First-principles data

InAg2Au in No. 225 by PBE => near-Fermi-level density of states (DOS, window half-width ≈ 0.2 eV) 0.280 states/eV per atom, Fermi-surface average of v_F 12.85 10⁵ m/s, second-order elastic constant C11 79.42 GPa, second-order elastic constant C12 91.20 GPa, second-order elastic constant C44 43.57 GPa
HfTa2ZrSi4 in Pmm2 by WC => theoretical bandgap 0.00 eV
ZnFeMn2C in No. 123, -0.8% [001] uniaxial strain by PBE => cell volume per atom 11.3 Å^3/atom
Li4GeCO6 in No. 5, at a pressure of 4 GPa by mBJ => directional harmonic mean hole mass ⟨1/m_h*⟩⁻¹ 2.268 m_e
ordered Sn0.5Ge1.5SiN4 in No. 6, +0.8% [100] uniaxial strain by PBE+D3(BJ) (remark: doubtful) => directional harmonic mean hole mass ⟨1/m_h*⟩⁻¹ 1.658 m_e
Li2SbNbS6 in No. 148 by SevenNet-l3i5 (machine-learned potential) => bulk modulus B_0 34 GPa
FeAs in P63/mmc, started as P63/mmc by PET-OMat-S (machine-learned potential) => enthalpy of formation -0.14 eV per atom; vs experiment: FeAs (westerveldite, Pnma): formation enthalpy -43.51 kJ/mol (298.15 K)
ZnO in R-3m, on the lattice of NiO by PET-OMat-S (machine-learned potential) => second-order elastic constant C44 72.33 GPa, Poisson's ratio ν_H in the Hill approximation 0.357, isotropic aggregate V_P 6.705 km/s, transverse elastic wave velocity in the polycrystal 3.159 km/s, Θ_D (elastic) 501.0 K; vs experiment: unstrained ZnO (P63mc): Poisson's ratio 0.36 (polycrystal, 298 K), longitudinal speed of sound 6340 m/s, transverse speed of sound 2945 m/s (single crystal, thickness shear mode); unstrained ZnO (wurtzite, P63mc): Debye temperature 415.8 K (single crystal, 293 K, from elastic constants, ultrasonic pulse)
In2AsN in P-4m2, -3% biaxial strain in the (001) plane, other dimensions held by PET-MAD-S 1.6 (machine-learned potential) => E_strained − E_unstrained 24.83 meV atom⁻¹, avg. in-plane stress (+ = tension) -6.596 GPa
ordered PbHf0.5Ti0.5O3 in No. 107 by PBEsol+U => theoretical direct band gap 2.613 eV
SnGaB2 in No. 166, at a pressure of 7.5 GPa by r²SCAN => near-Fermi-level density of states (DOS, window half-width ≈ 0.2 eV) 0.344 states/eV per atom, Fermi-surface average of v_F 12.58 10⁵ m/s
WMoN2 in P-3m1, +2.4% biaxial strain in the (10-10) plane by MACE-MPA-0 (machine-learned potential) => cell volume per atom 10.3 Å^3/atom
Bi2Na in No. 227 by PBE+D3 (remark: doubtful) => near-Fermi-level density of states (DOS, window half-width ≈ 0.2 eV) 0.643 states/eV per atom
Ti4WC5 in R-3m, +2% uniaxial strain along [0001] by rSCAN => near-Fermi-level density of states (DOS, window half-width ≈ 0.2 eV) 0.197 states/eV per atom
BiInCuNi2 in No. 156, in the Ni2AuInBi lattice by PBE => near-Fermi-level density of states (DOS, window half-width ≈ 0.2 eV) 0.375 states/eV per atom
MoCSi in No. 107, -1.6% (001) biaxial strain by PET-OMat-S (machine-learned potential) => wavenumber of the lowest-lying optical phonon at the Brillouin zone centre (negative if imaginary) 177.8 cm^-1